Calculated properties

With r²SCAN, we obtain for Ir7SbSi10 (#1) (dopants on mutually distant sites) a d_min(Sb–Sb) of 4.272 Å.